{"compound": "GdMnFeSi2", "space_group": "I-4m2", "method": "DFT-r2SCAN", "total magnetic moment per atom [μ_B/atom]": 0.0}
{"compound": "La2AgGa7", "space_group": "P4mm", "method": "DFT-r2SCAN", "Drude plasma energy ħΩ_p [eV]": 3.31, "RMS Fermi velocity [×10⁵ m/s]": 5.81, "ρλ [×10⁻¹⁶ Ω m²]": 28.7, "minimum plasma frequency [eV]": 2.17, "Drude plasma energy (maximum over directions) [eV]": 3.75, "ρ_0λ along the best axis [×10⁻¹⁶ Ω m²]": 23.4}
{"compound": "PrMo6Se8", "space_group": "R-3", "method": "DFT-r2SCAN", "rigidity modulus [GPa]": 38.1, "elastic modulus [GPa]": 97.9, "lateral contraction ratio ν": 0.28, "theoretical density [g/cc]": 7.06, "bulk modulus [GPa]": 72.8, "elastic anisotropy index Aᵁ": 0.64}
{"compound": "Nd3AgSiS7", "space_group": "P6_3", "method": "DFT-r2SCAN", "energy separation ΔE to the next valence band [eV]": 0.00}
{"compound": "TlPu2O6", "space_group": "P-31m", "method": "r2SCAN shifted to the HSE06 gap", "calculated absorption edge offset above E_g [eV]": 0.54, "direct-transition absorption onset at α = 10 × 10⁴ cm⁻¹ [eV]": 2.04, "absorption coefficient at 589 nm from direct transitions [per μm]": 20, "ideal PCE at 0.5 μm absorber thickness (direct transitions only) [%]": 16.2}
{"compound": "Y3Sc3IrSi2", "space_group": "P-62m", "method": "DFT-r2SCAN", "DOS(E_F) [per eV per atom]": 0.68}
{"compound": "MgNi15Sn4", "space_group": "P4/mmm", "method": "DFT-r2SCAN", "minimum Mg–Ni interatomic distance [Å]": 2.55, "NN Ni–Ni separation [Å]": 2.55, "minimum Ni–Sn interatomic distance [Å]": 2.59}
{"compound": "Mg7Rh", "space_group": "R-3m", "method": "DFT-r2SCAN", "volume-normalised absorption cross-section of a small spherical particle in water over 400–700 nm [μm²/μm³]": 14, "volume-normalised absorption cross-section of a small spherical particle in water over 700–1350 nm [μm²/μm³]": 3.7}
{"compound": "V2ZnAl", "space_group": "P4/mmm", "method": "DFT-r2SCAN", "reflectance at 450 nm [%]": 59, "reflectance at 550 nm [%]": 56, "reflectance at 633 nm [%]": 54, "reflectance at 650 nm [%]": 55}
{"compound": "Cu2Se", "space_group": "C2/m", "method": "r2SCAN+rVV10", "average interband ε₂ between 800 and 2500 nm": 5.3}
{"compound": "ScHS", "space_group": "P-6m2", "method": "DFT-r2SCAN", "atomic volume [Å^3/atom]": 12}
{"compound": "TiNb3Te6", "space_group": "P6_322", "method": "r2SCAN+rVV10", "atomic volume [Å^3/atom]": 25}
{"compound": "Fr4Np3Si4O17", "space_group": "C2/m", "method": "r2SCAN+U", "total magnetic moment per atom [μ_B/atom]": 0.1}
{"compound": "K2CdZr3S8", "space_group": "R3m", "method": "r2SCAN+rVV10", "electron DOS effective mass [mₑ]": 2.2, "conduction-band effective DOS at 300 K [cm^-3]": 8.1e+19, "energy separation to the next conduction band [eV]": 0.00, "effective hole mass [mₑ]": 0.95, "density-of-states mass m_d* for holes [mₑ]": 3.1, "N_v at 300 K [cm^-3]": 1.3e+20}
{"compound": "MnCu7", "space_group": "Fm-3m", "method": "DFT-r2SCAN", "interband ε_2 at 3 eV": 9.1, "interband ε_2 at 5 eV": 7.5}
{"compound": "Ca3GaP", "space_group": "Pnma", "method": "r2SCAN+rVV10", "volume-normalised absorption cross-section of a small spherical particle in water over 400–700 nm [μm²/μm³]": 25, "volume-normalised absorption cross-section of a small spherical particle in water over 700–1350 nm [μm²/μm³]": 8.8}
{"compound": "La2NiAuZn", "space_group": "P2_1/m", "method": "DFT-r2SCAN", "La 5d projected DOS at the Fermi level (states/eV per La atom)": 1.24, "La 4f projected DOS at the Fermi level (states/eV per La atom)": 0.14, "Ni 3d projected DOS at the Fermi level (states/eV per Ni atom)": 0.34, "Au 5d projected DOS at the Fermi level (states/eV per Au atom)": 0.076, "Zn 3d projected DOS at the Fermi level (states/eV per Zn atom)": 0.008}
{"compound": "PdUCl6", "space_group": "C2/m", "method": "DFT-HSE06", "calculated smallest valence-to-conduction band separation at the same k-point [eV]": 1.82}
{"compound": "Sr3Pt7Sn2", "space_group": "R-3m", "method": "DFT-r2SCAN", "atomic volume [Å^3/atom]": 21}
{"compound": "Sr2Cu16Zn", "space_group": "R3m", "method": "DFT-r2SCAN", "mean Sr Bader volume [Å^3]": 17.1, "mean Cu Bader volume [Å^3]": 13.9, "mean Zn Bader volume [Å^3]": 13.1}
{"compound": "Sn2GeS4", "space_group": "Cm", "method": "r2SCAN+rVV10", "minimum Ge–S interatomic distance [Å]": 2.19, "minimum Sn–S interatomic distance [Å]": 2.68}
{"compound": "PaBr4F", "space_group": "I4/m", "method": "r2SCAN+rVV10", "electron DOS effective mass [mₑ]": 32, "conduction-band effective DOS at 300 K [cm^-3]": 4.5e+21, "energy separation to the next conduction band [eV]": 0.15, "effective hole mass [mₑ]": 4.3, "density-of-states mass m_d* for holes [mₑ]": 7.7, "N_v at 300 K [cm^-3]": 5.4e+20}
{"compound": "MgRhCu2", "space_group": "P4/mmm", "method": "DFT-r2SCAN", "average interband ε₂ between 800 and 2500 nm": 20}
{"compound": "La3Al9Ge2", "space_group": "Immm", "method": "DFT-r2SCAN", "V_zz(Ge) [×10²¹ V/m²]": 7.12, "EFG asymmetry parameter η at the Ge site": 0.82, "magnitude of e²qQ/h at the Ge site [MHz]": 33.8, "frequency of the uppermost Ge NQR line [MHz]": 5.30}